La-for-Al substitution at the (11-20) 180° domain wall of wurtzite-structure AlN, a-plane (armchair) inversion domain boundary, q = 0, one defect in every 107 Å² of boundary, no bowing during motion by LDA on r2SCAN+rVV10 geometries (remark: not checked against measurements) => domain-wall step barrier through the defect, easier direction 1.757 eV, energy barrier for the domain wall to step through the defect in the harder direction 1.757 eV, highest overall energy barrier for domain-wall motion past the defect in the easier direction 2.121 eV, overall barrier to wall passage through the defect, higher-barrier direction 2.122 eV, domain-wall motion barrier without the defect, for the same wall area 1.946 eV
Sc on the Hf sublattice at the 180° domain boundary on (010) in polar orthorhombic Hf0.5Zr0.5O2 (Pca2_1, No. 29), tetragonal pattern preserved, polar layers aligned, layered cation ordering alternating along c, charge state -1, defect at (0, 0, 0) in the nonpolar parent cell, one defect per 53 Å² of wall area, wall motion with O remaining inside its cation tetrahedron by LDA on r2SCAN+rVV10 geometries (remark: not checked against measurements; uncorrected for its images' field, which can attract the wall) => domain-wall step barrier through the defect, easier direction 0.033 eV, energy barrier for the domain wall to step through the defect in the harder direction 0.168 eV, highest overall energy barrier for domain-wall motion past the defect in the easier direction 0.292 eV, overall barrier to wall passage through the defect, higher-barrier direction 0.293 eV
dopant–vacancy pair (Fe on Ti, vacancy on O) at the 180° domain wall parallel to (100) in tetragonal PbTiO3, SrTiO3-clamped a and b, pair at (0.5, 0.5, 0.5) and (0.5, 0, 0.5) of nonpolar parent cell, total charge +1, DW area 65 Å²/pair, moving DW kept flat by LDA on r2SCAN+rVV10 geometries (remark: not checked against measurements; uncorrected for its images' field, which can attract the wall; may not be converged with the cell's length) => domain-wall step barrier through the defect, easier direction 0.259 eV, energy barrier for the domain wall to step through the defect in the harder direction 0.262 eV, highest overall energy barrier for domain-wall motion past the defect in the easier direction 0.644 eV, overall barrier to wall passage through the defect, higher-barrier direction 0.648 eV
Hf-for-Al substitution at the (10-10) 180° domain wall of wurtzite-structure AlN, inversion domain boundary of zigzag IDB* type, charge state +1, wall area per defect 93 Å², wall advancing as a flat plane by r2SCAN on r2SCAN+rVV10 geometries (remark: not checked against measurements; uncorrected for its images' field, which can attract the wall) => domain-wall step barrier through the defect, easier direction 2.849 eV, energy barrier for the domain wall to step through the defect in the harder direction 2.888 eV, highest overall energy barrier for domain-wall motion past the defect in the easier direction 3.178 eV, overall barrier to wall passage through the defect, higher-barrier direction 3.191 eV
Nb on the Zr sublattice at the 180° domain boundary on (010) in polar orthorhombic ZrO2 (Pca2_1, No. 29), Pbca-type wall (tetragonal X_2⁻ mode changes sign, polar layers in register), net charge +1, defect at fractional position (0, 0, 0) of the nonpolar parent, wall area 54 Å² per defect, wall migration by the shift-across path (O crosses the cation plane) by PBEsol on r2SCAN+rVV10 geometries (remark: not checked against measurements; uncorrected for its images' field, which can attract the wall) => domain-wall step barrier through the defect, easier direction 0.699 eV, energy barrier for the domain wall to step through the defect in the harder direction 0.707 eV, highest overall energy barrier for domain-wall motion past the defect in the easier direction 0.749 eV, overall barrier to wall passage through the defect, higher-barrier direction 0.749 eV
Si-for-Al substitution at the (10-10) 180° domain wall of wurtzite-structure AlN, zigzag wall with the IDB* structure, biaxial strain ⊥ c = +4%, q = +1, wall area 94 Å²/defect, wall planarity enforced during motion by r2SCAN on r2SCAN+rVV10 geometries (remark: not checked against measurements; uncorrected for its images' field, which can attract the wall) => domain-wall step barrier through the defect, easier direction 2.541 eV, energy barrier for the domain wall to step through the defect in the harder direction 2.689 eV, highest overall energy barrier for domain-wall motion past the defect in the easier direction 2.624 eV, overall barrier to wall passage through the defect, higher-barrier direction 2.689 eV
H on the O sublattice at the 180° domain boundary on (010) in polar orthorhombic Hf0.5Zr0.5O2 (Pca2_1, No. 29), tetragonal distortion in phase across the boundary, polar layers not offset, cation planes alternating along the c axis, net charge +1, defect at nonpolar parent coordinates (0.25, 0.75, 0.25), O site of coordination number 3, 53 Å² of boundary per defect, boundary motion with O confined to its cation tetrahedron by HSE06 on r2SCAN+rVV10 geometries (remark: not checked against measurements; uncorrected for its images' field, which can attract the wall) => domain-wall step barrier through the defect, easier direction 0.055 eV, energy barrier for the domain wall to step through the defect in the harder direction 0.070 eV, highest overall energy barrier for domain-wall motion past the defect in the easier direction 0.191 eV, overall barrier to wall passage through the defect, higher-barrier direction 0.204 eV
vacancy of oxygen at the 180-degree domain wall on (010) in polar orthorhombic (Pca21) Hf0.5Zr0.5O2, with the tetragonal pattern kept and the polar layers in register, cations ordered in planes that alternate along c, at +1% biaxial strain across the polar axis, charge 0, defect at (0.25, 0.75, 0.25) of the non-polar parent's cell, 3-fold O site, one defect per 53 Å² of wall, wall moving with oxygen staying in its cation tetrahedron by LDA on r2SCAN+rVV10 geometries (remark: not checked against measurements) => domain-wall step barrier through the defect, easier direction 0.058 eV, energy barrier for the domain wall to step through the defect in the harder direction 0.067 eV, highest overall energy barrier for domain-wall motion past the defect in the easier direction 0.189 eV, overall barrier to wall passage through the defect, higher-barrier direction 0.198 eV, domain-wall motion barrier without the defect, for the same wall area 0.138 eV
O-for-N substitution at the (10-10) 180° domain wall of wurtzite-structure AlN, zigzag wall with the IDB* structure, biaxial strain ⊥ c = -2%, q = +1, wall area 92 Å²/defect, wall planarity enforced during motion by r2SCAN on r2SCAN+rVV10 geometries (remark: not checked against measurements; uncorrected for its images' field, which can attract the wall) => domain-wall step barrier through the defect, easier direction 3.559 eV, energy barrier for the domain wall to step through the defect in the harder direction 3.813 eV, highest overall energy barrier for domain-wall motion past the defect in the easier direction 3.953 eV, overall barrier to wall passage through the defect, higher-barrier direction 4.004 eV
Ta on the Zr sublattice at the 180° domain boundary on (010) in polar orthorhombic ZrO2 (Pca2_1, No. 29), Pbca-type wall (tetragonal X_2⁻ mode changes sign, polar layers in register), net charge +1, defect at fractional position (0, 0, 0) of the nonpolar parent, wall area 54 Å² per defect, wall migration by the shift-across path (O crosses the cation plane) by r2SCAN+rVV10 (remark: not checked against measurements; uncorrected for its images' field, which can attract the wall) => domain-wall step barrier through the defect, easier direction 0.783 eV, energy barrier for the domain wall to step through the defect in the harder direction 0.793 eV, highest overall energy barrier for domain-wall motion past the defect in the easier direction 0.822 eV, overall barrier to wall passage through the defect, higher-barrier direction 0.823 eV
Sc-for-Al substitution at the (21-30) 180° domain wall of wurtzite-structure AlN, IDB* with kinks every 2½ cells, wall stepping by motion of these kinks, +2% biaxial strain perpendicular to the polar axis, charge state 0, one defect per 82 Å² of wall area by r2SCAN+rVV10 (remark: not checked against measurements) => domain-wall step barrier through the defect, easier direction 0.661 eV, energy barrier for the domain wall to step through the defect in the harder direction 0.669 eV, highest overall energy barrier for domain-wall motion past the defect in the easier direction 0.962 eV, overall barrier to wall passage through the defect, higher-barrier direction 1.024 eV, domain-wall motion barrier without the defect, for the same wall area 0.835 eV
Al on the Hf sublattice at the 180° domain boundary on (100) in polar orthorhombic HfO2 (Pca2_1, No. 29), wall without tetragonal-mode reversal or polar-layer shift, moving with O kept inside its cation tetrahedron, one q = -1 defect per 51 Å² of wall, located at (0, 0, 0) in the non-polar parent cell by PBEsol on r2SCAN+rVV10 geometries (remark: not checked against measurements; the fixed cell favours places midway through a step; depends on the cell's width; uncorrected for its images' field, which can attract the wall) => domain-wall step barrier through the defect, easier direction 0.200 eV, energy barrier for the domain wall to step through the defect in the harder direction 0.200 eV, highest overall energy barrier for domain-wall motion past the defect in the easier direction 0.394 eV, overall barrier to wall passage through the defect, higher-barrier direction 0.402 eV
vacancy of Li at the 180° domain wall on (11-20) in R3c LiNbO3, Y-wall, charge state -1, defect site (0.25, 0.25, 0.25) in rhombohedral coordinates of the non-polar reference structure, 82 Å² wall area per defect by r2SCAN on r2SCAN+rVV10 geometries (remark: not checked against measurements; uncorrected for its images' field, which can attract the wall) => domain-wall step barrier through the defect, easier direction 0.099 eV, energy barrier for the domain wall to step through the defect in the harder direction 0.155 eV, highest overall energy barrier for domain-wall motion past the defect in the easier direction 0.317 eV, overall barrier to wall passage through the defect, higher-barrier direction 0.319 eV
Yb on the Hf sublattice at the 180° domain boundary on (010) in polar orthorhombic Hf0.5Zr0.5O2 (Pca2_1, No. 29), sign change of the tetragonal order parameter at a locally Pbca wall, polar sheets in register, layer-by-layer cation order along c, charge -1 defect at (x, y, z) = (0, 0, 0) of the nonpolar parent cell, one every 53 Å² of wall, O crosses the metal plane during wall migration by PBEsol on r2SCAN+rVV10 geometries (remark: not checked against measurements; uncorrected for its images' field, which can attract the wall) => domain-wall step barrier through the defect, easier direction 0.815 eV, energy barrier for the domain wall to step through the defect in the harder direction 0.845 eV, highest overall energy barrier for domain-wall motion past the defect in the easier direction 0.815 eV, overall barrier to wall passage through the defect, higher-barrier direction 0.845 eV
Ga-for-Al substitution at the (10-10) 180° domain wall of wurtzite-structure AlN, inversion domain boundary of zigzag IDB* type, charge state 0, wall area per defect 93 Å², wall advancing as a flat plane by HSE06 on r2SCAN+rVV10 geometries (remark: not checked against measurements) => domain-wall step barrier through the defect, easier direction 3.138 eV, energy barrier for the domain wall to step through the defect in the harder direction 3.155 eV, highest overall energy barrier for domain-wall motion past the defect in the easier direction 3.201 eV, overall barrier to wall passage through the defect, higher-barrier direction 3.202 eV, domain-wall motion barrier without the defect, for the same wall area 3.071 eV
K on the Pb site at the 180° ferroelectric domain wall on the (100) plane in tetragonal PbTiO3, coherently strained on SrTiO3, defect in the -1 charge state at (0, 0, 0) of the non-polar reference cell, areal defect density on the wall 1/65 Å⁻², flat-wall migration by r2SCAN on r2SCAN+rVV10 geometries (remark: not checked against measurements; uncorrected for its images' field, which can attract the wall) => domain-wall step barrier through the defect, easier direction 0.252 eV, energy barrier for the domain wall to step through the defect in the harder direction 0.400 eV, highest overall energy barrier for domain-wall motion past the defect in the easier direction 0.509 eV, overall barrier to wall passage through the defect, higher-barrier direction 0.510 eV